Calculated properties

Within r2SCAN+D3(BJ), Si3GeS4 in C2, no. 5 (remark: doubtful: the cell and its end members may not have kept one structure) is found to have an energy of mixing from SiS and GeS in the Imma structure of 0.694 meV/atom.